Computed values

Calculations on SiCl₃F in #62 with r2SCAN+rVV10 yield a per-atom electron population of the occupied Si(3p) states of 1.0, a barycentre of the filled part of the Si 3p band referenced to the valence band edge Ev of -3.53 eV, a per-atom electron population of the occupied Cl(3p) states of 5.3, a barycentre of the filled part of the Cl 3p band referenced to the valence band edge Ev of -1.39 eV, a per-atom electron population of the occupied F(2p) states of 5.6 and a barycentre of the filled part of the F 2p band referenced to the valence band edge Ev of -3.98 eV.

With r²SCAN, we obtain for NiHf4S8 in C2/m a per-atom electron population of the occupied Ni(3d) states of 8.8, an occupied Ni 3d band centre relative to EF of -1.87 eV, a per-atom electron population of the occupied Hf(5d) states of 2.7, a per-atom electron population of the occupied S(3p) states of 4.6 and an occupied S 3p band centre relative to EF of -4.27 eV.

With r²SCAN, we obtain for Sc2Pd9Cu in P4/mmm a per-atom electron population of the occupied Sc(3d) states of 1.7, an occupied Sc 3d band centre relative to EF of -2.70 eV, a per-atom electron population of the occupied Pd(4d) states of 9.3, an occupied Pd 4d band centre relative to EF of -2.72 eV, a per-atom electron population of the occupied Cu(3d) states of 9.8 and an occupied Cu 3d band centre relative to EF of -2.09 eV.

Calculations on Dy4Ir7Ge6 in Im-3m with r²SCAN yield a per-atom electron population of the occupied Ge(4p) states of 2.9 and an occupied Ge 4p band centre relative to EF of -3.76 eV.